The reaction SiH2Cl* → SiHCl* + H* (decomposition of an adsorbed fragment; the group's H moves to a surface Si atom that is three or more bonds from its site, and its Si atom bonds to a surface Si atom that is two bonds from its site) at the two atoms of one dimer (Si-SiH2Cl and Si-Cl) on Si(001)-2×1 surface with a single subsurface Ge atom beneath the reactive site, otherwise clean (cell cross-section 2.36 nm² parallel to the surface) was studied in r2SCAN+rVV10 (remark: this method missed its lab check on barriers; a bare dimer is flat rather than buckled in some state; a lower path may exist; a spin crossing wasn't calculated; its electronic state is in doubt), where its activation barrier equals 0.93 eV and its reverse reaction barrier equals 1.65 eV.
the bond scission of adsorbed SiIOCH₃ that gives CH₃O* and SiI* on the Si-terminated (101̄2) surface of NbSi₂ was studied in optB88-vdW//rev-vdW-DF2 (remark: the same calculation in rev-vdW-DF2 missed its lab check; the surface itself rearranges; the barrier may be too low, as DFT didn't follow the whole path), where its E_TS − E_IS, with the adsorbed reactant as initial state equals 0.12 eV.
AlCl₃ on NH-terminated θ-TaN(0001), a complete NH layer occupying the next N sites (molecular adsorption, coverage 1.12 nm⁻²) was studied in vdW-DF2 (remark: an idealized termination; a bond of the surface opens), where its shortest Al(adsorbate)-N(surface) bond length equals 1.89 Å.
An O atom (neighbours Ga at 1.85 Å (which has 4 O), Ga at 1.88 Å (4 O), In at 2.12 Å (5 O); 3.12 Å from the defect) at an O vacancy (charge +2; the missing O was bonded to 1 In and 2 Ga; nearest metals Ga at 2.2 Å, In at 2.6 Å, Ga at 3.0 Å, Zn at 3.4 Å and In at 3.5 Å) in amorphous InGaZnO_x (In/Ga/Zn molar ratio 1/3/2) was studied in HSE06 on r2SCAN geometries (remark: such values missed their lab check; a learned potential made the glass; includes a lasting rearrangement of the glass), where its NQCC C_Q for ¹⁷O equals 4.19 MHz and its asymmetry η_Q of the quadrupole coupling tensor equals 0.18.
H in an interstitial site at the Si-terminated CoSi₂(111)–Ti(0001) coincidence boundary (A = 0.86 nm² per solute, coincidence lattice of 7:12 surface meshes, azimuthal rotation 10.9°, Ti strained by -2.2% and -2.2%) was studied in GGA-PBEsol (remark: the same calculation in r2SCAN missed its lab check; an idealized interface, with no sites tried inside the Ti; the partner has distorted; the fracture surfaces are metastable; the interface was relaxed in a higher electronic state; the conductor would break within itself first), where its Δ(2γ_int) per solute atom in the Rice-Wang model, solute on the Ti fracture surface (negative = embrittling) equals -0.24 eV.
Within r²SCAN, an O atom (bonded to 3 Ga; 2.77 Å from the defect) at an O vacancy holding one H (charge -1; as H on metal; the missing O was bonded to 2 Ga and 1 Zn; nearest metals Ga at 1.3 Å, Ga at 2.0 Å, Zn at 2.1 Å, Ga at 3.1 Å and Ga at 3.3 Å) in amorphous gallium-zinc oxide (2:1 Ga:Zn) (remark: not checked against measurements; a learned potential made the glass; metals trap two of the electrons, and in HSE06 such forms are almost never as stable as charge +1; without the cell's charged background, about 0.2 eV higher per unit of positive charge; with the core hole its sign may differ) is found to have an O 1s binding energy shift in the initial-state approximation, relative to the O mean in the pristine film of 0.45 eV and an initial-state O 1s core-level binding energy shift relative to the same atom in the defect-free structure of -0.05 eV.
Within transition-state theory on HSE06-D3(BJ)//r2SCAN+rVV10, the reaction [C2H3O2]* + Hf(NMe2)4 → NMe2* + [C2H3O2]Hf(NMe2)3* (Hf(NMe2)4 = tetrakis(dimethylamido)hafnium) at a full inhibitor layer of acetic acid (bound by AcOH + OH* → C2H3O2* + H2O; 4.1 per nm²) on amorphous MoO₃ with 4.1 OH/nm² (model of the native oxide on Mo) (cell footprint 1.46 nm², gas pressure set to 10 Pa) (remark: not checked against measurements; a lower path may exist; a structure isn't fully relaxed; from a constrained structure, not a true saddle; includes a rearrangement of the surface; one patch of a glass that a learned potential made; the product can fall back, so it assumes a further step that takes 1 s; the reference layer relaxed to a lower form; with estimated vibrations) is found to have a log10 of the net rate per site in s⁻¹ at 150 °C, ignoring competing reactions of -9.8, a log10 of the net rate per site in s⁻¹ at 250 °C, ignoring competing reactions of -9.5 and a log10 of the net rate per site in s⁻¹ at 350 °C, ignoring competing reactions of -10.6.
Within r2SCAN with HSE06 band edges, zinc on the carbon site in 4H-silicon carbide (2b site, 4 Si neighbours, mean distance 1.88 Å, μ_i = μ_i(elemental phase)) (remark: not checked against measurements) is found to have a defect formation enthalpy with the Fermi energy at midgap of 7.19 eV and an energetically most favorable charge state, Fermi level halfway between VBM and CBM of 1 e.
Within r2SCAN+rVV10 + harmonic transition-state theory on rescaled r2SCAN geometries and vibrations, Cl migration by the interstitial mechanism in NiSi in Pnma (at rest Cl takes a site of Si and pushes that atom out, in the fastest direction, along [010]) (remark: not checked against measurements; the small cell strains the interstitial, raising its energy; the small cell strains the saddle, raising its energy; one saddle of the network is mostly a move of host atoms, with an assumed prefactor; an unconverged hop may be higher; a lower path may have been missed; most of the impurity would be trapped at vacancies, so a measured diffusivity would be lower; reaching this path from the most stable site may cost more) is found to have a log10 diffusivity (m²/s, T = 100 °C) of -29.0, a log10 diffusivity (m²/s, T = 400 °C) of -19.0, a log10 diffusivity (m²/s, T = 800 °C) of -14.4, an apparent activation energy of the diffusion coefficient at 400 °C of 1.65 eV and a log₁₀ of the diffusivity prefactor in m²/s at 400 °C of -6.6.
gaseous CCl2⁻ (doublet, anion of: dichloromethylene) was studied in ωB97X-D3(BJ), where its distance from the carbon centre to a ligand chlorine atom equals 1.862 Å and its angle Cl-C-Cl equals 104 deg.
BCl₃* on m-HfO₂(001) fluorinated with 7.6 bridging F per nm² (molecular adsorption, coverage 0.95 nm⁻²) was studied in r2SCAN+rVV10 (remark: partly dissociated, with a bond stretched by over 18%; one of several forms of this termination; the surface is metastable, as it has a lower form), where its Bader charge on the adsorbate (net, positive for electron loss) equals 0.11 e and its adsorbate-induced shift of the vacuum level equals 0.86 eV.
Within CCSD(T)//ωB97X-D3(BJ), gas-phase negative ion formation via e⁻ + PbF₃ → PbF₂ + F⁻ (remark: not checked against measurements) is found to have a thermochemical threshold E_th(0 K) of -2.03 eV.
the gas-phase dissociative ionization e⁻ + i-C3F7I → CF3CICF3⁺ + F + 2 e⁻ (parent molecule: heptafluoro-2-iodopropane) was studied in r2SCAN-D4//ωB97X-D3(BJ), where its thermochemical threshold E_th(0 K) equals 13.56 eV.
The band of the skeletal bend at N bonded to two C, Hf and Ru (mixed with the rock of CH3 bonded to N; the higher in wavenumber of 2 such; 2 modes per cell) at the reacting site after the step Hf(NMe2)4 → Hf(NMe2)3* + NMe2* on pristine Ru(0001) (cell covering 1.0 square nanometres) was studied in r2SCAN+rVV10 (remark: not checked against measurements; the product may have lower forms), where its infrared band strength per cell for out-of-plane polarisation equals 0.5 km/mol.
Ti(OMe)4 adsorbed on Si(100)-(2×1), with one Cl on each dimer atom (coverage 0.85 per nm², intact) was studied in HSE06-D3//r2SCAN+rVV10 (remark: not checked against measurements; counts from the monomer, though the vapour can be largely dimers; at best metastable, as a reacted form is lower in r2SCAN+rVV10), where its ΔE_ads (negative means binding) equals -0.54 eV.
AlH₃(a) → AlH₂(a) + H(a) on the Al-terminated (110) face of Al₃Ta was studied in rev-vdW-DF2 (remark: this method puts whole depositions too far uphill), where its energy of reaction with all species adsorbed separately equals 0.69 eV.